Computed values

A neutral Sc vacancy (8-fold site) in Sc4AgCu2Al (R-3m) (32-atom cell) was studied in hybrid DFT (HSE06), where its density of states within about 0.4 eV of the Fermi level equals 0.546 states/eV per atom. monoclinic AsGa3InN3(010) surface (Cm) (3.5 Å film) was studied in hybrid DFT (HSE06) (remark: doubtful: it includes the strain energy of another functional's geometry), where its surface energy equals 0.3 J/m2.